Simulation summary

1. Cd5S2SeTe2 (Cm): Stillinger-Weber (force field) volume per atom 28.8 Å³ per atom